First-principles data

Crystal & Space group & Theory & Remark & Result \\
\hline
cubic Li$_3$TlTiS$_4$ & P-43m, No. 215 & r²SCAN+rVV10 & - & electrons per atom (filled shells, Tl 6s) 1.9; band centre from the valence band top (filled shells, Tl 6s) -3.26 eV; electrons per atom (filled shells, Tl 6p) 0.8; electrons per atom (filled shells, Ti 3d) 2.8; electrons per atom (filled shells, S 3p) 4.9; band centre from the valence band top (filled shells, S 3p) -1.28 eV \\
cubic Ba$_2$PrSbO$_6$ & Fm-3m, No. 225 & hybrid DFT (HSE06) & 4f levels left out & calculated least direct gap 5.69 eV; calculated band gap with spin-orbit coupling 5.69 eV; calculated least direct gap with spin-orbit coupling 5.69 eV \\
tetragonal SrGeF$_4$ & P4/nmm, No. 129 & r²SCAN+rVV10 shifted to the HSE06 gap & - & refractive index at long wavelengths 1.69; electronic permittivity 2.87; refractive index at 589 nm 1.72; birefringence at long wavelengths 0.075; birefringence at 589 nm 0.087; Abbe number 34 \\
Fe2AlGe & Pm-3m & DFT (r2SCAN) & - & interband ε2 (0.5 eV) 47; interband ε2 (0.75 eV) 31; interband ε2 (1 eV) 26; interband ε2 (1.25 eV) 25; interband ε2 (1.5 eV) 24; interband ε2 (2 eV) 20 \\
tetragonal VMnFe$_2$ & P4/mmm, No. 123 & DFT (r2SCAN) & - & permittivity at 633 nm (ε1) 6.0; permittivity at 633 nm (ε2) 28 \\
rhombohedral Hf$_6$InN & R-3, No. 148 & DFT (r2SCAN) & - & plasma frequency 2.63 eV; rms Fermi velocity 2.63 ×10⁵ m/s; resistivity times mean free path 19.6 ×10⁻¹⁶ Ω m²; lowest plasma frequency 2.51 eV; highest plasma frequency 2.85 eV; resistivity times mean free path along best axis 16.0 ×10⁻¹⁶ Ω m² \\
orthorhombic Ca$_3$YB$_{24}$ & Cmmm, No. 65 & DFT (r2SCAN) & - & interband ε2 (3 eV) 5.2; interband ε2 (5 eV) 8.5 \\
Fe14GaSi & P4/mmm & DFT (r2SCAN) & - & states at the Fermi level 0.49 per eV per atom \\
triclinic C$_{18}$H$_{26}$N$_4$NiO$_4$ & P-1, No. 2 & r²SCAN+rVV10 shifted to the HSE06 gap & - & refractive index at 589 nm (at 29° from c) 1.57; refractive index at 589 nm (at 32° from b) 1.73; refractive index at 589 nm (at 38° from a) 1.84 \\
orthorhombic LiCdPO$_4$ & Pna2$_1$, No. 33 & DFT (r2SCAN) & - & energy above hull 0.0 meV/atom; cohesive energy 4.74 eV/atom; density 4.39 g/cm³ \\
trigonal SmCrTeO$_6$ & P-31c, No. 163 & hybrid DFT (HSE06) & 4f moments left out & sizes of the largest moments within atomic spheres (Cr) 2.45 μB \\
tetragonal Rh$_4$CuAl$_5$ & P4/mmm, No. 123 & DFT (r2SCAN) & - & permittivity at 633 nm (ε1) -4.5; permittivity at 633 nm (ε2) 16 \\
hexagonal TmPdZn & P-62m, No. 189 & DFT (r2SCAN) & - & electrons per atom (filled shells, Tm 5d) 2.2; band centre from the Fermi level (filled shells, Tm 5d) -2.54 eV; electrons per atom (filled shells, Pd 4d) 9.4; band centre from the Fermi level (filled shells, Pd 4d) -3.67 eV; electrons per atom (filled shells, Zn 3d) 10; band centre from the Fermi level (filled shells, Zn 3d) -7.35 eV \\
tetragonal Ti$_2$CoNi & P4/mmm, No. 123 & DFT (r2SCAN) & - & permittivity at 633 nm (ε1) 4.4; permittivity at 633 nm (ε2) 14 \\
trigonal SrRuVO$_6$ & P3, No. 143 & DFT (r2SCAN) & - & electrons per atom (filled shells, Ru 4d) 5.5; band centre from the valence band top (filled shells, Ru 4d) -4.23 eV; electrons per atom (filled shells, V 3d) 2.8; band centre from the valence band top (filled shells, V 3d) -4.27 eV; electrons per atom (filled shells, O 2p) 4.8; band centre from the valence band top (filled shells, O 2p) -3.21 eV \\
V3Cr2Au & P4/mmm & DFT (r2SCAN) & - & net magnetic moment 0.27 μB/atom \\
orthorhombic SrAu$_2$Al & Pnma, No. 62 & DFT (r2SCAN) & - & states at the Fermi level per eV per atom of its element (Sr 4d) 0.39; states at the Fermi level per eV per atom of its element (Au 5d) 0.066; states at the Fermi level per eV per atom of its element (Al 3p) 0.56 \\
monoclinic La$_3$Ni$_4$Ga$_2$ & C2/m, No. 12 & DFT (r2SCAN) & - & formation energy -0.48 eV/atom \\
monoclinic Y$_3$Pd$_7$Ga$_4$ & C2/m, No. 12 & DFT (r2SCAN) & - & electrons per atom (filled shells, Ga 4p) 2.2; band centre from the Fermi level (filled shells, Ga 4p) -3.06 eV \\
alpha-KrF2 & I4/mmm & r²SCAN+rVV10 shifted to the HSE06 gap & - & refractive index at 589 nm (across c) 1.41; refractive index at 589 nm (along c) 2.39 \\
InCrSbF6 & P1 & r²SCAN+U+rVV10 & - & electrons per atom (filled shells, In 5s) 1.8; band centre from the valence band top (filled shells, In 5s) -1.84 eV; electrons per atom (filled shells, In 5p) 0.5; band centre from the valence band top (filled shells, In 5p) -4.86 eV; electrons per atom (filled shells, Cr 3d) 4.3; band centre from the valence band top (filled shells, Cr 3d) -1.34 eV \\
Be1 Hg1 Te2 & Pmc2$_{1}$ & r²SCAN+rVV10 & - & formation energy -0.28 eV/atom \\
cubic Ag$_3$TaTe$_4$ & P-43m, No. 215 & r²SCAN+rVV10 & - & energy above hull 0.0 meV/atom; cohesive energy 3.70 eV/atom; density 6.57 g/cm³; formation energy with spin-orbit coupling -0.209 eV/atom \\
trigonal LaGaIrO$_6$ & P-31c, No. 163 & DFT (r2SCAN) & - & mean electron effective mass 2.50 m_e \\
trigonal RbGeVBr$_6$ & P312, No. 149 & r²SCAN+U+rVV10 shifted to the HSE06 gap & - & calculated onset above band gap 0.02 eV; onset of direct absorption at 10 per μm 1.71 eV; direct absorption at 589 nm 1.7 per μm; efficiency of an ideal solar cell 0.5 μm thick by direct absorption 24.4 % \\
triclinic TlAuVCl$_6$ & P1, No. 1 & r²SCAN+U+rVV10 & - & sizes of spin moments (with spin-orbit coupling, V) 1.03 μB; net spin moment (with spin-orbit coupling) 1.00 μB per formula unit \\
monoclinic KSr$_2$NpBr$_8$ & P2/m, No. 10 & hybrid DFT (HSE06) & - & calculated band gap 3.78 eV \\
tetragonal CuMgFeF$_6$ & P4$_2$nm, No. 102 & r²SCAN+U & - & quadrupole coupling size (Mg) 6.06 MHz; highest NQR line (Mg) 1.67 MHz; field gradient Vzz (Fe) 13.8 ×10²¹ V/m²; field gradient's asymmetry (Fe) 0.07 \\
Ta2Cu3Ge & P63/mmc & DFT (r2SCAN) & - & calculated band gap with spin-orbit coupling 0.00 eV \\
tetragonal Pd$_9$Si$_2$Sb & P4/mmm, No. 123 & DFT (r2SCAN) & - & interband ε2 (3 eV) 14; interband ε2 (5 eV) 6.9 \\
monoclinic Cs$_3$AmO$_2$Cl$_4$ & C2/c, No. 15 & r²SCAN+rVV10 & - & mean Bader basin volume (Cs) 37.5 Å³; mean Bader basin volume (Am) 16.7 Å³; mean Bader basin volume (O) 17.2 Å³; mean Bader basin volume (Cl) 35.2 Å³ \\
hexagonal Nb$_2$Co$_{12}$P$_7$ & P-6, No. 174 & r²SCAN+SOC & - & magnetic anisotropy constant 0.24 MJ/m³; magnetic anisotropy energy 0.030 meV per magnetic atom; magnetic anisotropy field 1.3 T; magnetic hardness parameter 1.14; bound on the energy product 47 kJ/m³; spin magnetisation 0.49 T \\